Computed values

## amorphous In-Ga-Zn oxide (In:Ga:Zn = 2:1:1), O atom (bonded to 3 In; 1.88 Å from the defect) at interstitial H (charge -1; as a hydroxyl; nearest metals In at 2.5 Å, Zn at 2.6 Å, Ga at 2.6 Å, In at 2.6 Å and In at 3.0 Å)
r²SCAN results
remark: not checked against measurements; a learned potential made the glass; it may ionize in a larger cell; metals trap two of the electrons, and in HSE06 such forms are almost never as stable as charge +1; includes a lasting rearrangement of the glass; without the cell's charged background, about 0.2 eV higher per unit of positive charge; with the core hole its sign may differ
O 1s binding energy shift in the initial-state approximation, relative to the O mean in the pristine film: 0.20 eV
initial-state chemical shift of the O 1s XPS binding energy from the same atom's defect-free value: -0.17 eV

## In-Ga-Zn oxide (amorphous, 3:1:2 metal atomic ratio), O atom (bonded to 1 In and 3 Zn; 3.69 Å from the defect) at an O vacancy (charge +2; the missing O was bonded to 2 In and 1 Ga; nearest metals Ga at 2.4 Å, In at 2.6 Å, Ga at 3.2 Å, In at 3.3 Å and Zn at 3.4 Å)
r²SCAN results
remark: not checked against measurements; a learned potential made the glass; without the cell's charged background, about 0.2 eV higher per unit of positive charge; with the core hole its sign may differ
O 1s binding energy shift in the initial-state approximation, relative to the O mean in the pristine film: 0.33 eV
initial-state chemical shift of the O 1s XPS binding energy from the same atom's defect-free value: 0.35 eV

## amorphous Ga-Zn oxide (Ga:Zn = 2:1), O atom (bonded to 2 Ga and 1 Zn; 3.24 Å from the defect) at interstitial H (charge -1; as H on metal; nearest metals Ga at 1.6 Å, Zn at 1.8 Å, Ga at 2.9 Å, Ga at 3.2 Å and Zn at 3.2 Å)
r²SCAN results
remark: not checked against measurements; a learned potential made the glass; usually not the lowest form at this charge; includes a lasting rearrangement of the glass; without the cell's charged background, about 0.2 eV higher per unit of positive charge; with the core hole its sign may differ
O 1s binding energy shift in the initial-state approximation, relative to the O mean in the pristine film: -0.03 eV
initial-state chemical shift of the O 1s XPS binding energy from the same atom's defect-free value: 0.11 eV

## a-InGaZnO₄, O atom (bonded to 2 In and 1 Zn; 3.34 Å from the defect) at an O vacancy holding two H (charge 0; as one H on metal and a hydroxyl; the missing O was bonded to 3 In; nearest metals In at 2.0 Å, In at 2.1 Å, In at 2.3 Å, Zn at 3.0 Å and Zn at 3.2 Å)
r²SCAN results
remark: not checked against measurements; a learned potential made the glass; it may ionize in a larger cell; includes a lasting rearrangement of the glass; with the core hole its sign may differ
O 1s binding energy shift in the initial-state approximation, relative to the O mean in the pristine film: -0.61 eV
initial-state chemical shift of the O 1s XPS binding energy from the same atom's defect-free value: -0.10 eV

## amorphous indium-gallium oxide (1:1 In:Ga), O atom (neighbours Ga at 1.81 Å (which has 4 O), Ga at 1.83 Å (4 O), In at 2.19 Å (6 O); 1.63 Å from the defect) at an O vacancy (charge +2; the missing O was bonded to 1 In and 3 Ga; nearest metals In at 2.0 Å, Ga at 2.3 Å, Ga at 2.5 Å, Ga at 2.6 Å and Ga at 2.9 Å)
r²SCAN results
remark: not checked against measurements; a learned potential made the glass; without the cell's charged background, about 0.2 eV higher per unit of positive charge; with the core hole its sign may differ
O 1s binding energy shift in the initial-state approximation, relative to the O mean in the pristine film: 0.33 eV
initial-state chemical shift of the O 1s XPS binding energy from the same atom's defect-free value: 0.47 eV

## In-Ga-Zn oxide (amorphous, 4:1:1 metal atomic ratio), O atom (bonded to 4 In; to 2 In and 1 Ga without the defect; 1.91 Å from the defect) at an O vacancy holding one H (charge -1; as H on metal; the missing O was bonded to 2 In and 1 Ga; nearest metals In at 1.7 Å, In at 1.8 Å, In at 2.1 Å, In at 3.0 Å and In at 3.6 Å)
r²SCAN results
remark: not checked against measurements; a learned potential made the glass; it may ionize in a larger cell; metals trap two of the electrons, and in HSE06 such forms are almost never as stable as charge +1; without the cell's charged background, about 0.2 eV higher per unit of positive charge; with the core hole its sign may differ
O 1s binding energy shift in the initial-state approximation, relative to the O mean in the pristine film: 0.01 eV
initial-state chemical shift of the O 1s XPS binding energy from the same atom's defect-free value: -0.01 eV

## amorphous indium-gallium oxide (3:1 In:Ga), O atom (bonded to 4 In; 3.51 Å from the defect) at interstitial H (charge -1; as a hydroxyl; nearest metals In at 2.6 Å, In at 2.7 Å, In at 2.8 Å, In at 2.9 Å and In at 3.1 Å)
r²SCAN results
remark: not checked against measurements; a learned potential made the glass; it may ionize in a larger cell; metals trap two of the electrons, and in HSE06 such forms are almost never as stable as charge +1; without the cell's charged background, about 0.2 eV higher per unit of positive charge; with the core hole its sign may differ
O 1s binding energy shift in the initial-state approximation, relative to the O mean in the pristine film: 0.36 eV
initial-state chemical shift of the O 1s XPS binding energy from the same atom's defect-free value: 0.08 eV

## In-Ga-Zn oxide (amorphous, 1:2:1 metal atomic ratio), O atom (bonded to 1 In, 1 Ga and 1 Zn; 3.39 Å from the defect) at an O vacancy (charge 0; the missing O was bonded to 2 Ga and 1 Zn; nearest metals Ga at 1.5 Å, Ga at 1.6 Å, Zn at 2.1 Å, Zn at 3.4 Å and Ga at 3.5 Å)
r²SCAN results
remark: not checked against measurements; a learned potential made the glass; with the core hole its sign may differ
O 1s binding energy shift in the initial-state approximation, relative to the O mean in the pristine film: -0.31 eV
initial-state chemical shift of the O 1s XPS binding energy from the same atom's defect-free value: -0.10 eV

## In-Ga-Zn oxide (amorphous, 4:2:3 metal atomic ratio), O atom (bonded to 1 In, 2 Ga and 1 Zn; to 1 In and 2 Ga without the defect; 3.91 Å from the defect) at interstitial H (charge +1; as a hydroxyl; nearest metals Zn at 2.5 Å, Zn at 2.7 Å, Zn at 2.8 Å, In at 2.9 Å and Ga at 3.6 Å)
r²SCAN results
remark: not checked against measurements; a learned potential made the glass; without the cell's charged background, about 0.2 eV higher per unit of positive charge; with the core hole its sign may differ
O 1s binding energy shift in the initial-state approximation, relative to the O mean in the pristine film: 0.19 eV
initial-state chemical shift of the O 1s XPS binding energy from the same atom's defect-free value: 0.01 eV

## amorphous In-Ga-Zn oxide (In:Ga:Zn = 1:1:4), O atom (bonded to 1 In and 3 Zn; 3.71 Å from the defect) at interstitial H (charge +1; as a hydroxyl; nearest metals Zn at 2.3 Å, Zn at 2.5 Å, Zn at 2.5 Å, In at 2.6 Å and Ga at 2.7 Å)
r²SCAN results
remark: not checked against measurements; a learned potential made the glass; without the cell's charged background, about 0.2 eV higher per unit of positive charge; with the core hole its sign may differ
O 1s binding energy shift in the initial-state approximation, relative to the O mean in the pristine film: 0.24 eV
initial-state chemical shift of the O 1s XPS binding energy from the same atom's defect-free value: 0.28 eV

## amorphous In-Ga-Zn oxide (In:Ga:Zn = 1:1:2), O atom (bonded to 1 In and 3 Zn; 3.71 Å from the defect) at an O vacancy (charge +2; the missing O was bonded to 1 In, 1 Ga and 2 Zn; nearest metals Zn at 1.8 Å, In at 2.3 Å, Zn at 2.5 Å, Zn at 3.0 Å and Ga at 3.1 Å)
r²SCAN results
remark: not checked against measurements; a learned potential made the glass; includes a lasting rearrangement of the glass; without the cell's charged background, about 0.2 eV higher per unit of positive charge; with the core hole its sign may differ
O 1s binding energy shift in the initial-state approximation, relative to the O mean in the pristine film: -0.62 eV
initial-state chemical shift of the O 1s XPS binding energy from the same atom's defect-free value: -0.33 eV

## In-Ga-Zn oxide (amorphous, 2:2:1 metal atomic ratio), O atom (bonded to 1 In and 2 Ga; 1.61 Å from the defect) at interstitial H (charge +1; as a hydroxyl; nearest metals Ga at 2.3 Å, Ga at 2.5 Å, Ga at 2.6 Å, In at 2.7 Å and In at 3.5 Å)
r²SCAN results
remark: not checked against measurements; a learned potential made the glass; includes a lasting rearrangement of the glass; without the cell's charged background, about 0.2 eV higher per unit of positive charge; with the core hole its sign may differ
O 1s binding energy shift in the initial-state approximation, relative to the O mean in the pristine film: 0.16 eV
initial-state chemical shift of the O 1s XPS binding energy from the same atom's defect-free value: 0.39 eV

## amorphous In-Zn oxide (In:Zn = 1:1), O atom (neighbours Zn at 2.03 Å (which has 4 O), Zn at 2.07 Å (4 O), In at 2.10 Å (5 O), In at 2.18 Å (6 O); 2.52 Å from the defect) at an O vacancy holding one H (charge -1; as H on metal; the missing O was bonded to 2 In and 1 Zn; nearest metals In at 1.9 Å, Zn at 2.1 Å, In at 2.2 Å, In at 3.2 Å and Zn at 3.6 Å)
r²SCAN results
remark: not checked against measurements; a learned potential made the glass; the structure isn't a minimum in HSE06; it may ionize in a larger cell; metals trap two of the electrons, and in HSE06 such forms are almost never as stable as charge +1; without the cell's charged background, about 0.2 eV higher per unit of positive charge; with the core hole its sign may differ
O 1s binding energy shift in the initial-state approximation, relative to the O mean in the pristine film: -0.07 eV
initial-state chemical shift of the O 1s XPS binding energy from the same atom's defect-free value: 0.39 eV

## amorphous In2O3, O atom (bonded to 3 In; 3.18 Å from the defect) at an O vacancy holding one H (charge -1; as H on metal; the missing O was bonded to 3 In; nearest metals In at 1.4 Å, In at 1.9 Å, In at 2.3 Å, In at 3.1 Å and In at 3.8 Å)
r²SCAN results
remark: not checked against measurements; a learned potential made the glass; metals trap two of the electrons, and in HSE06 such forms are almost never as stable as charge +1; without the cell's charged background, about 0.2 eV higher per unit of positive charge; with the core hole its sign may differ
O 1s binding energy shift in the initial-state approximation, relative to the O mean in the pristine film: -0.06 eV
initial-state chemical shift of the O 1s XPS binding energy from the same atom's defect-free value: -0.06 eV

## amorphous gallium-zinc oxide (1:2 Ga:Zn), O atom (bonded to 1 Ga and 3 Zn; 3.42 Å from the defect) at interstitial H (charge +1; as a hydroxyl; nearest metals Zn at 2.3 Å, Zn at 2.4 Å, Ga at 2.5 Å, Zn at 2.5 Å and Zn at 2.6 Å)
r²SCAN results
remark: not checked against measurements; a learned potential made the glass; without the cell's charged background, about 0.2 eV higher per unit of positive charge; with the core hole its sign may differ
O 1s binding energy shift in the initial-state approximation, relative to the O mean in the pristine film: -0.40 eV
initial-state chemical shift of the O 1s XPS binding energy from the same atom's defect-free value: 0.05 eV

## amorphous indium-zinc oxide (1:5 In:Zn), O atom (bonded to 4 Zn; 3.58 Å from the defect) at an O vacancy holding two H (charge +2; as one H on metal and a hydroxyl; the missing O was bonded to 1 In and 3 Zn; nearest metals Zn at 1.9 Å, Zn at 2.2 Å, In at 2.3 Å, Zn at 2.8 Å and Zn at 3.1 Å)
r²SCAN results
remark: not checked against measurements; a learned potential made the glass; without the cell's charged background, about 0.2 eV higher per unit of positive charge; with the core hole its sign may differ
O 1s binding energy shift in the initial-state approximation, relative to the O mean in the pristine film: 0.75 eV
initial-state chemical shift of the O 1s XPS binding energy from the same atom's defect-free value: 0.37 eV

## amorphous gallium-zinc oxide (1:1 Ga:Zn), O atom (bonded to 4 Zn; 3.29 Å from the defect) at an O vacancy holding one H (charge -1; as H on metal; the missing O was bonded to 2 Ga and 2 Zn; nearest metals Zn at 1.9 Å, Ga at 2.1 Å, Ga at 2.1 Å, Zn at 2.2 Å and Zn at 3.2 Å)
r²SCAN results
remark: not checked against measurements; a learned potential made the glass; metals trap two of the electrons, and in HSE06 such forms are almost never as stable as charge +1; without the cell's charged background, about 0.2 eV higher per unit of positive charge; with the core hole its sign may differ
O 1s binding energy shift in the initial-state approximation, relative to the O mean in the pristine film: 0.03 eV
initial-state chemical shift of the O 1s XPS binding energy from the same atom's defect-free value: -0.08 eV

## amorphous Ga-Zn oxide (Ga:Zn = 5:1), O atom (bonded to 2 Ga and 1 Zn; to 3 Ga and 1 Zn without the defect; 2.82 Å from the defect) at interstitial H (charge -1; as a hydroxyl; nearest metals Zn at 2.4 Å, Ga at 2.4 Å, Ga at 2.9 Å, Ga at 3.1 Å and Ga at 3.6 Å)
r²SCAN results
remark: not checked against measurements; a learned potential made the glass; metals trap two of the electrons, and in HSE06 such forms are almost never as stable as charge +1; includes a lasting rearrangement of the glass; without the cell's charged background, about 0.2 eV higher per unit of positive charge; with the core hole its sign may differ
O 1s binding energy shift in the initial-state approximation, relative to the O mean in the pristine film: -0.93 eV
initial-state chemical shift of the O 1s XPS binding energy from the same atom's defect-free value: -1.21 eV

## amorphous In-Ga-Zn oxide (In:Ga:Zn = 10:1:1), O atom (bonded to 3 In; 3.93 Å from the defect) at interstitial H (charge -1; as H on metal; nearest metals In at 1.9 Å, In at 2.2 Å, In at 2.5 Å, In at 3.4 Å and In at 3.6 Å)
r²SCAN results
remark: not checked against measurements; a learned potential made the glass; usually not the lowest form at this charge; includes a lasting rearrangement of the glass; without the cell's charged background, about 0.2 eV higher per unit of positive charge; with the core hole its sign may differ
O 1s binding energy shift in the initial-state approximation, relative to the O mean in the pristine film: -0.42 eV
initial-state chemical shift of the O 1s XPS binding energy from the same atom's defect-free value: 0.17 eV

## amorphous indium-zinc oxide (1:2 In:Zn), O atom (bonded to 2 In and 2 Zn; to 2 In and 1 Zn without the defect; 2.53 Å from the defect) at interstitial H (charge -1; as a hydroxyl; nearest metals Zn at 2.5 Å, Zn at 2.5 Å, Zn at 2.6 Å, Zn at 2.6 Å and In at 2.7 Å)
r²SCAN results
remark: not checked against measurements; a learned potential made the glass; it may ionize in a larger cell; metals trap two of the electrons, and in HSE06 such forms are almost never as stable as charge +1; without the cell's charged background, about 0.2 eV higher per unit of positive charge; with the core hole its sign may differ
O 1s binding energy shift in the initial-state approximation, relative to the O mean in the pristine film: -0.55 eV
initial-state chemical shift of the O 1s XPS binding energy from the same atom's defect-free value: -0.18 eV

## In-Ga-Zn oxide (amorphous, 3:2:1 metal atomic ratio), O atom (bonded to 3 In; 2.92 Å from the defect) at interstitial H (charge -1; as H on metal; nearest metals Ga at 1.6 Å, In at 2.5 Å, In at 2.7 Å, Ga at 3.2 Å and Ga at 3.3 Å)
r²SCAN results
remark: not checked against measurements; a learned potential made the glass; usually not the lowest form at this charge; includes a lasting rearrangement of the glass; without the cell's charged background, about 0.2 eV higher per unit of positive charge; with the core hole its sign may differ
O 1s binding energy shift in the initial-state approximation, relative to the O mean in the pristine film: 0.21 eV
initial-state chemical shift of the O 1s XPS binding energy from the same atom's defect-free value: 0.09 eV

## amorphous In-Ga-Zn oxide (In:Ga:Zn = 5:1:6), O atom (neighbours Ga at 1.84 Å (which has 4 O), In at 2.13 Å (6 O), In at 2.27 Å (6 O); 3.88 Å from the defect) at an O vacancy holding one H (charge +1; as H on metal; the missing O was bonded to 1 In, 1 Ga and 1 Zn; nearest metals Ga at 1.8 Å, Zn at 2.0 Å, In at 2.5 Å, Zn at 3.3 Å and In at 3.8 Å)
r²SCAN results
remark: not checked against measurements; a learned potential made the glass; without the cell's charged background, about 0.2 eV higher per unit of positive charge; with the core hole its sign may differ
O 1s binding energy shift in the initial-state approximation, relative to the O mean in the pristine film: 0.08 eV
initial-state chemical shift of the O 1s XPS binding energy from the same atom's defect-free value: -0.17 eV

## In-Ga-Zn oxide (amorphous, 1:3:2 metal atomic ratio), O atom (bonded to 1 In and 2 Ga; 3.23 Å from the defect) at interstitial H (charge +1; as a hydroxyl; nearest metals Ga at 2.4 Å, Ga at 2.5 Å, Ga at 2.5 Å, Ga at 2.7 Å and In at 3.2 Å)
r²SCAN results
remark: not checked against measurements; a learned potential made the glass; without the cell's charged background, about 0.2 eV higher per unit of positive charge; with the core hole its sign may differ
O 1s binding energy shift in the initial-state approximation, relative to the O mean in the pristine film: 0.27 eV
initial-state chemical shift of the O 1s XPS binding energy from the same atom's defect-free value: 0.22 eV

## amorphous In-Ga-Zn oxide (In:Ga:Zn = 1:3:6), O atom (bonded to 1 Ga and 3 Zn; 3.07 Å from the defect) at an O vacancy (charge 0; the missing O was bonded to 1 Ga and 2 Zn; nearest metals Ga at 1.5 Å, Zn at 1.6 Å, Zn at 2.6 Å, Ga at 2.9 Å and Zn at 3.7 Å)
r²SCAN results
remark: not checked against measurements; a learned potential made the glass; includes a lasting rearrangement of the glass; with the core hole its sign may differ
O 1s binding energy shift in the initial-state approximation, relative to the O mean in the pristine film: 0.22 eV
initial-state chemical shift of the O 1s XPS binding energy from the same atom's defect-free value: -0.07 eV